Computed values

Within Boltzmann equation in the hybrid HSE06, CaHf<sub>6</sub>TiCo<sub>6</sub>PtSb<sub>7</sub>As in R3m, rhombohedral is found to have a coherence fraction κ<sub>C</sub>/κ<sub>L</sub> at 300 K (HSE06, BTE) of 3.35 %, a lattice thermal conductivity anisotropy κ<sub>max</sub>/κ<sub>min</sub> at 300 K (HSE06) of 4, a smallest eigenvalue of the HSE06 κ<sub>l</sub> tensor at 300 K of 2.19 W/(m K), a mean phonon Γ/ω (HSE06, 300 K) of 0.5 % and a direction-averaged lattice thermal conductivity κ<sub>lat</sub> at 300 K from the HSE06 phonon BTE of 6.56 W/(m K).